DFT results

[DFT (PBEsol)] ZrVC2 (R-3m), (10-10) surface, 3.6 Å film: work function φ = 3.3 eV
[PBE+D3] Mg3ZnS4 (Pm-3m): arithmetic mean of the Voigt and Reuss shear moduli = 56.99 GPa, modulus of elasticity (Hill average) = 138.0 GPa, C11 = 153.7 GPa, C12 = 42.40 GPa, C44 = 57.88 GPa